trigonal FrKNaP [P-3m1] by HSE06 => computed band-gap energy 0.38 eV
tetragonal CrTa2 [I4/mmm] by HSE06 => computed band-gap energy 0.00 eV